Task: estimate the r²SCAN+rVV10 result for single Au atom on Se-deficient freestanding monolayer 1T-HfSe2, one Se atom removed from the top surface (where it lands from below) (remark: the spin state depends on the k-mesh).
Answer: Hirshfeld magnetic moment of Au 0.00 μ_B and total magnetic moment 1 μ_B

Task: estimate the HSE06 on r²SCAN geometries result for an O atom (neighbours Ga at 1.82 Å (which has 3 O), In at 2.12 Å (5 O), In at 2.21 Å (6 O); 3.5 Å from the defect) at an O vacancy (charge +1; the missing O was bonded to 1 In and 2 Ga; nearest metals Ga at 2.1 Å, Ga at 2.5 Å, In at 2.6 Å, In at 3.3 Å and Ga at 3.3 Å) in amorphous In-Ga-O with In:Ga = 2:1 (remark: a learned potential made the glass; it may ionize in a larger cell; this form is never the stable one in HSE06).
Answer: s-channel spin population in the atom's projector augmented-wave sphere 0.004 electrons and p-orbital spin population in the atom's PAW sphere 0.038 electrons

Task: estimate the r²SCAN + Boltzmann transport with electron-phonon scattering result for rhombohedral Ba2N (dibarium nitride) (space group R-3m) (remark: this method missed its lab check on Hall coefficients for a constant mean free path; without dispersion, so weakly bound layers or chains may lie too far apart; so anisotropic that a polycrystal's value can lie far from the mean).
Answer: ordinary RH (B ∥ a, B → 0, 295 K) -31.6 ×10⁻¹⁰ m³/C, low-field ordinary Hall coefficient RH at 295 K for B ∥ c -10.6 ×10⁻¹⁰ m³/C and low-field ordinary Hall constant at 295 K, averaged over field directions (positive if hole-like) -24.6 ×10⁻¹⁰ m³/C

Task: estimate the RPBE ΔSCF on r²SCAN+rVV10 geometries result for an F atom (bonded to 3 Mo of the surface) of reacted SiF4 (split into F3Si (on O) and F (on Mo)) on half-monolayer (2×1) phase of O in triply coordinated sites on Mo(110) (coverage 0.89 per nm²) (remark: its lab check passed, but had no case like this; other products may be lower).
Answer: F 1s BE (vs. EF, one-point calibration to experiment) 684.31 eV